HfTiRhIr (F-43m) by DFT-r2SCAN (remark: elastically unstable) -> elastic stiffness constant C11 164 GPa, elastic stiffness constant C12 227 GPa, elastic stiffness constant C44 39.0 GPa
monoclinic Rb2Mn2C12O12·2H2O (P21/c) by r²SCAN+rVV10 -> elastic stiffness constant C44 12.3 GPa, elastic stiffness constant C55 21.4 GPa, elastic stiffness constant C66 19.5 GPa, elastic stiffness constant C15 -1.9 GPa, elastic stiffness constant C25 0.9 GPa, elastic stiffness constant C35 5.3 GPa